At the r²SCAN level, Sc6As2P3Se (space group C2/m, No. 12) shows a Sc 3d contribution to N(EF) in states per eV per Sc atom of 0.28, an As 4s contribution to N(EF) in states per eV per As atom of 0.001, an As 4p contribution to N(EF) in states per eV per As atom of 0.055, a P 3p contribution to N(EF) in states per eV per P atom of 0.044 and a Se 4p contribution to N(EF) in states per eV per Se atom of 0.041.

According to r²SCAN, Mg2Pd5ZnSi2 (space group P4/mbm, No. 127) has a Pd 4d contribution to N(EF) in states per eV per Pd atom of 0.26, a Zn 3d contribution to N(EF) in states per eV per Zn atom of 0.012 and a Si 3p contribution to N(EF) in states per eV per Si atom of 0.53.

According to r²SCAN, CaMgAl (space group Imma, No. 74) has a Ca 3d contribution to N(EF) in states per eV per Ca atom of 0.61 and an Al 3p contribution to N(EF) in states per eV per Al atom of 0.55.

At the r²SCAN level, Y3IrCu2Al3 (space group P-62m, No. 189) shows an Y 4d contribution to N(EF) in states per eV per Y atom of 1.19, an Ir 5d contribution to N(EF) in states per eV per Ir atom of 0.63, a Cu 3d contribution to N(EF) in states per eV per Cu atom of 0.12 and an Al 3p contribution to N(EF) in states per eV per Al atom of 0.84.